crystal, space group, case, functional, result
TaW3S5Te3, P3m1, -, SCAN+rVV10, N(E) within ~0.4 eV of E_F 0.214 states/eV per atom
WTa2Al8, C2/m, -1% uniaxial strain along [001], PET-MAD-S 1.6 (machine-learned potential), V/N 15.4 Å³/atom
orthorhombic Sc2CuGa2, Amm2, -, AM05, N(E) within ~0.2 eV of E_F 0.735 states/eV per atom
orthorhombic Cu2SiSe2S, Cmc2_1, -, HSE, calculated E_g^dir 2.227 eV; direction-averaged hole mass m_h (harmonic mean) 0.660 mₑ
trigonal Mo2TiS2Se4, P-3m1, -, HSE, calculated bandgap energy 0.00 eV
orthorhombic dichlorodifluoromethane, Fdd2, at 4 GPa, r2SCAN+D3(BJ), electron band mass 2.13 mₑ
WPBi, I4/mmm, -, rev-vdW-DF2, N(E) within ~0.2 eV of E_F 0.519 states/eV per atom
cubic TaPd, Pm-3m, -, LDA, V/N 15.8 Å³/atom